crystal, case, theory, remark, ¹⁷O quadrupole coupling C_Q (eQV_zz/h) [MHz]
low-density amorphous InGaZnO4 (5.53 g/cm³), "O atom (bonded to 3 In and 1 Zn at 1.93 to 2.47 Å), melt-quench model no. 6, without defects", HSE06 on r²SCAN geometries, "such values missed their lab check; a learned potential made the glass; the sign means little, as η is near 1", 2.07